An In atom (bonded to 4 O at 2.02 to 2.18 Å) in a-InGaZnO4 (pristine structure from quench run 4) was studied in HSE06 on r2SCAN geometries (remark: such values missed their lab check, which had only other elements; a learned potential made the glass), where its ¹¹⁵In quadrupolar coupling constant C_Q equals -158 MHz.